Computed values

According to ωB97M-V//ωB97X-D3(BJ), Cl⁺ fragment ion production via e⁻ + ZrCl4 → ZrCl3 + Cl⁺ + 2e⁻ in the gas phase (remark: not checked against measurements) has a reaction threshold energy from thermochemistry at 0 K of 17.84 eV.
According to ωB97M-V//ωB97X-D3(BJ), the gas-phase dissociative ionization e⁻ + ReOF2 → ReOF⁺ + F + 2 e⁻ (remark: not checked against measurements) has a reaction threshold energy from thermochemistry at 0 K of 14.72 eV.